Calculated properties

Calculations on HgZn2(PO4)2 (P-1) with r2SCAN meta-GGA yield a crystallographic density D_x of 4.40 g cm⁻³, an energy relative to competing phases of 29 meV atom⁻¹ and an E_coh of 4.44 eV per atom.